First-principles data

Formula  Space group  System  Theory  Remark  Result
the gas-phase ion-pair formation e⁻ + Mo(NtBu) → Mo⁻ + NtBu⁺ (rearranged) + e⁻  -  -  r²SCAN-D4//ωB97X-D3(BJ)  not checked against measurements; a ground state's spin is unsure  thermochemical onset at 0 K 8.44 eV
AlH(CH3)Br* on Al-terminated Al3Ti(110)  -  -  rev-vdW-DF2  -  ΔZPE_ads 0.02 eV; Bader net charge Q_ads -1.00 e; adsorbate-induced work function change, one adsorbate per 1.4 nm² 0.23 eV; maximum harmonic vibrational wavenumber of the adsorbate 3005 cm⁻¹
Ti2AlC  P6_3/mmc  V_Ti–H complex  PBEsol on rescaled r²SCAN geometries  not checked against measurements; the lone vacancy reconstructs, with one Al atom moved from its own site to a site of Ti  common logarithm of the vacancy content per matrix atom that puts half of the H in H–vacancy complexes at 100 °C -9.7; common logarithm of the vacancy content per matrix atom that puts half of the H in H–vacancy complexes at 400 °C -5.3; common logarithm of the vacancy content per matrix atom that puts half of the H in H–vacancy complexes at 800 °C -3.3
rhodium silicide (RhSi)  Pnma  boron-for-silicon substitution  PBEsol + defect scattering theory  not checked against measurements; only the initial slope, as a whole at.% may add far less  orientationally averaged specific residual resistivity (dilute limit) 37.3 μΩ cm per at.%
TiBr4 in the solid state  -  molecular crystal, space group Pa-3, 8 formula units per primitive cell  r²SCAN-D4//rev-vdW-DF2  the same calculation in rev-vdW-DF2 missed its lab check on differences between like compounds  sublimation energy excluding zero-point and thermal contributions 55.0 kJ/mol; enthalpy change on sublimation at 298 K 50.0 kJ/mol; D4 contribution to ΔE_sub (static) 34.9 kJ/mol
Hf(OEt)4 adsorbed on Si(100)-(2×1), with one H on each dimer atom  -  coverage 0.42 per nm², intact  r²SCAN+rVV10  -  sum of the net atomic Bader charges over the adsorbate -0.02 e; adsorption-induced vacuum level shift -0.23 eV
BBB adsorbed on the Ru(10-15) surface  -  -  optB88-vdW//rev-vdW-DF2  the same calculation in rev-vdW-DF2 missed its lab check  reaction energy of formation from gaseous BH3 and gaseous H2 -4.39 eV
gas-phase dissociative ionization e⁻ + HfCp2H2 → HfCp2H⁺ + H + 2 e⁻  -  -  B2GP-PLYP-D3(BJ)//ωB97X-D3(BJ)  not checked against measurements  thermochemical onset at 0 K 8.74 eV
NH3-mediated Ge–O cleavage of Ge(OH)3-OSiH3 in water (cluster model for the oxide of SiGe)  -  explicit solvation by 3 further H2O, 1 mol dm⁻³ etchant, by an associative mechanism  ωB97M-V/C-PCM//B3LYP-D4  this method missed its lab check  Gibbs free energy of activation ΔG‡ at 25 °C for the greatest climb from the reactants or any previously reached minimum 63.7 kJ/mol; log10 of the Eyring rate constant per bond (s⁻¹) at 25 °C and 1 M etchant 1.6
ReI3 → ReI2 + I (gas phase)  -  -  PBE0-D3(BJ)//ωB97X-D3(BJ)  not checked against measurements  0 K bond dissociation energy 2.22 eV
monoclinic (P21/c) HfO2 with La on 6.25% of the cation sites and Ta on 6.25% of the cation sites  -  clamped to the polar phase's (001) plane at 0% biaxial strain, in its own lowest orientation, one quasi-random Hf28La2Ta2O64 cell  DFT-PBEsol  not checked against measurements  average low-frequency dielectric constant at constant strain 19.7; out-of-plane static dielectric constant (constant strain, long axis parallel to the film normal, twofold axis perpendicular to it) 16.3; mean electronic dielectric constant 5.05; minimum principal value of the static relative permittivity tensor at fixed strain 16.0; intermediate principal component of the static permittivity tensor (clamped) 21.1; largest principal low-frequency dielectric constant, clamped (fixed strain) 22.1
amorphous gallium zinc oxide with an atomic Ga:Zn ratio of 5:1  -  O atom (neighbours Ga at 1.87 Å (which has 3 O), Ga at 1.88 Å (5 O), Ga at 1.95 Å (5 O); 2.82 Å from the defect) at an O vacancy holding one H (charge 0; as H on metal; the missing O was bonded to 3 Ga; nearest metals Ga at 1.7 Å, Ga at 1.8 Å, Ga at 2.0 Å, Ga at 3.2 Å and Ga at 3.5 Å)  DFT (r2SCAN)  not checked against measurements; a learned potential made the glass; this form is never the stable one in HSE06  isotropic component of the ¹⁷O hyperfine tensor -80.1 MHz; smallest-magnitude ¹⁷O A-tensor principal component -72.4 MHz; ¹⁷O HFC tensor principal value of intermediate magnitude -72.7 MHz; principal value of A(¹⁷O) with the largest magnitude -95.3 MHz
amorphous 3:1:2 indium-gallium-zinc oxide  -  In atom (bonded to 5 O; 2.83 Å from the defect) at interstitial H (charge -1; as H on metal; nearest metals Zn at 1.7 Å, In at 1.9 Å, In at 2.8 Å, Zn at 3.0 Å and Zn at 3.2 Å)  DFT (r2SCAN)  not checked against measurements; a learned potential made the glass; usually not the lowest form at this charge; includes a lasting rearrangement of the glass; without the cell's charged background, about 0.2 eV higher per unit of positive charge; with the core hole its sign may differ  ΔEB(In 1s, initial state) with respect to the pristine-film In average -0.18 eV; initial-state In 1s core-level binding energy shift relative to the same atom in the defect-free structure 0.04 eV
reconstructed fluorinated monoclinic ZrO2(-111) surface bearing F, after replacement of 3.0 O atoms per nm² with 2 F each  -  cell area 1.33 nm²  r²SCAN+rVV10  a rebuilt layer, which a real surface needn't reach  HOMO level of the slab's upper half relative to vacuum -9.24 eV; LUMO level of the upper half of the slab relative to vacuum -4.65 eV
a-InGaZnO4 model prepared by cooling at 270 K/ps  -  In atom (bonded to 5 O; to 4 O without the defect; 2.79 Å from the defect) at interstitial H (charge -1; as a hydroxyl; nearest metals Ga at 2.5 Å, Zn at 2.6 Å, Ga at 2.6 Å, In at 2.8 Å and Ga at 3.0 Å)  DFT (r2SCAN)  such values missed their lab check, which had only other elements; a learned potential made the glass; metals trap two of the electrons, and in HSE06 such forms are almost never as stable as charge +1; includes a lasting rearrangement of the glass  C_Q(¹¹⁵In) 304 MHz; EFG asymmetry parameter η 0.52
gas-phase RuF(CO)2⁺ production via e⁻ + RuF(CO)3 → RuF(CO)2⁺ + CO + 2e⁻  -  -  CCSD(T)//ωB97X-D3(BJ)  not checked against measurements; a ground state's spin is unsure  thermochemical onset at 0 K 10.25 eV
Mo(110) surface with a 1/2 ML (2×1) oxygen overlayer in threefold sites  -  Ge atom (in GeH3; bonded to 3 H, and to 3 Mo of the surface) of reacted GeH4 (split into GeH3 (on Mo) and H (on Mo)), surface concentration Γ = 0.89 nm⁻²  r²SCAN ΔSCF on r²SCAN+rVV10 geometries  not checked against measurements; a 3p hole stands in for the 3d one; other products may be lower  ΔBE(Ge 3d5/2) vs. Ge bonded to 4 H in gas-phase GeH4, after adding the work function Φ of the adsorbate-free surface -2.59 eV; initial-state Ge 3d5/2 binding energy shift (vs. Ge bound to 4 H in gaseous GeH4, work function of the adsorbate-free surface added) 0.88 eV; final-state (FS) term of the Ge 3d5/2 CLS (ref. Ge bound to 4 H in GeH4 gas, adsorbate-free surface WF added) -3.47 eV
SiHBr2(ads) → SiBr2(ads) + H(ads) on Si-terminated tetragonal WSi2(112)  -  -  harmonic transition-state theory on rev-vdW-DF2  this method missed its lab check on barriers  log10 of the forward rate coefficient in s⁻¹ at 200 °C 7.5; log10 of the forward rate coefficient in s⁻¹ at 300 °C 8.3; log10 of the forward rate coefficient in s⁻¹ at 400 °C 8.9; 300 °C reverse rate constant per site at unit coverages, log10(k/s⁻¹) 5.1
the gas-phase reaction Si(CH3)3(OCH3) + Si(NH2)(OSiH3)3 → Si(CH3)3(NH2) + Si(OCH3)(OSiH3)3  -  second reactant: a molecular model of an amino group on oxide; surface modeled: silicon oxynitride  PW6B95-D3(BJ)//ωB97X-D3(BJ)  not checked against measurements  298 K reaction enthalpy 3.0 kJ/mol
Cu2O(100) with 5.6 bridging OH/nm² (model of native copper oxide)  -  reaction HfCp(NMe2)3 → Hf(C5H5)(NMe2)2* + NMe2* (with further changes of bonds; HfCp(NMe2)3 = (cyclopentadienyl)tris(dimethylamido)hafnium), at a gas pressure of 10 Pa, in a 1.43 nm² simulation cell  transition-state theory on optB88-vdW//r²SCAN+rVV10  r2SCAN+rVV10 missed its lab check on sticking probabilities; a lower path may exist; with estimated vibrations  log10 of the first-order rate constant for reaction of the adsorbed species, in s⁻¹, at 250 °C 4.7
ferroelectric Pca2_1 HfO2(001) film sandwiched between V(110) electrodes under short-circuit conditions  -  8 cation planes thick, bcc V strained to fit the film, abrupt single-domain model, polarization counted from cubic fluorite, at the interface that the polarization points away from  r²SCAN+rVV10  not checked against measurements  interfacial O–V contact density (O in the film, V in the electrode) 22.9 per nm²; minimum distance between O in the film and V in the electrode 1.98 Å; mean separation of film O and electrode V atoms in contact across the interface 2.08 Å; interfacial Hf–V contact density (Hf in the film, V in the electrode) 33.1 per nm²; minimum distance between Hf in the film and V in the electrode 2.75 Å; mean separation of film Hf and electrode V atoms in contact across the interface 3.43 Å
gas-phase reaction AlCl(NH2)2 → Al(NH2)2 + Cl  -  -  a collision-limit estimate on ωB97M(2)//PBE0-D3(BJ)  not checked against measurements  log10(k∞,max/s⁻¹) at 200 °C -39.1; log10(k∞,max/s⁻¹) at 300 °C -29.3; log10(k∞,max/s⁻¹) at 400 °C -22.5
amorphous indium gallium oxide with an atomic In:Ga ratio of 3:1  -  O atom (bonded to 3 In; 3.25 Å from the defect) at an O vacancy (charge +2; the missing O was bonded to 2 In and 2 Ga; nearest metals In at 2.2 Å, Ga at 2.4 Å, In at 2.5 Å, Ga at 2.6 Å and Ga at 3.4 Å)  HSE06 on r²SCAN geometries  such values missed their lab check; a learned potential made the glass; includes a lasting rearrangement of the glass  NQCC C_Q for ¹⁷O 4.11 MHz
S substituting for Si at the coincidence interface of C54 TiSi2(001) with bcc Ta(110)  -  one solute atom per 1.18 nm², matched at 6:15 surface cells, rotated by 10.7°, Ta strained by 1.6% and 0.2%, with a the shortest axis and c the longest  DFT (r2SCAN)  this method missed its lab check; an idealized interface, with no sites tried inside the Ta; the conductor would break within itself first  solute-induced change in the work of separation per solute atom in the Rice-Wang model, solute on the TiSi2 side after fracture (negative = embrittling) -0.90 eV; ΔW_sep/A, solute on the TiSi2 fracture surface -0.12 J m⁻²